DFT results

According to AFQMC, cubic CaF2 has a cohesive energy of 5.450 eV atom⁻¹. Measurements on it find a cohesive energy of 1548 kJ/mol (298 K, enthalpy of atomization at 25 C).
At the AFQMC level, B4CO4 in I-4, no. 82 shows a cohesive energy of 6.630 eV atom⁻¹.